{"formula": "LiLa(CN2)2", "sg": "P21/m", "xc": "AMSET (on r2SCAN's bands)", "electron drift mobility in the photodiode [cm²/Vs]": 2.4, "hole mobility in the photodiode [cm²/Vs]": 9.7}
{"formula": "orthorhombic V5InC2", "sg": "#71", "case": "(015) surface plane", "xc": "DFT-r2SCAN", "surface formation energy [J/m²]": 2.25}
{"formula": "orthorhombic Ca3Ga4O9", "sg": "#35", "xc": "DFT-HSE06", "calculated energy band gap [eV]": 4.44}
{"formula": "trigonal MnPt2Se6", "sg": "#162", "case": "temperature: 300", "xc": "Boltzmann equation in r2SCAN+rVV10", "remark": "without scattering by electrons or spins", "lattice thermal conductivity (κxx + κyy + κzz)/3 at 300 K in r2SCAN [W/m-K]": 13.83, "r2SCAN BTE phonon thermal conductivity κph in the direction of poorest heat conduction at 300 K [W/m-K]": 2.17, "lattice thermal conductivity anisotropy ratio κ_max/κ_min at 300 K (BTE, r2SCAN)": 9.04}
{"formula": "orthorhombic Zr2Be2Zn", "sg": "#65", "xc": "DFT-r2SCAN", "total magnetic moment per atom [μ_B/atom]": 0.00}
{"formula": "trigonal Sb3TeS2", "sg": "#164", "xc": "r2SCAN+D4", "rigidity modulus [GPa]": 19, "elastic modulus [GPa]": 48}
{"formula": "monoclinic Sb4Te3Se3", "sg": "#8", "xc": "HSE06+D3", "formation enthalpy [eV atom⁻¹]": -0.20}
{"formula": "orthorhombic Li3YIn4", "sg": "#42", "case": "spin-orbit: if heavy", "xc": "anisotropic Eliashberg theory in r2SCAN", "Tc (anisotropic Eliashberg, r2SCAN, any SOC correction included) [K]": 1.7}